Simulation summary

missing O atom with 2 H atoms added, near the boundary of amorphous Al2O3 on amorphous InGa3Zn2O8 (2.6 Å from interface 1 on the amorphous InGa3Zn2O8 side) was studied in TASK (remark: one site in one model; a metastable level in HSE06; the passivant doesn't stay bonded at the defect; includes a wider rearrangement of the stack; an unsure charge correction; its depth differs with its charge; the same calculation in HSE06 missed its lab check), where its thermodynamic transition level ε(+3/+2) relative to the valence band maximum of amorphous InGa3Zn2O8 equals 1.56 eV.
Within HSE06, a missing gallium atom near the interface of amorphous HfO2 grown on amorphous InGa3Zn2O8 (3.0 Å from interface 1 on the amorphous InGa3Zn2O8 side) (remark: one site in one model; a metastable level; the glass itself may hold the carrier; the defect moves or rebonds away from this site; includes a wider rearrangement of the stack; this method missed its lab check) is found to have a thermodynamic transition level ε(+1/0) relative to the valence band maximum of amorphous InGa3Zn2O8 of 0.79 eV.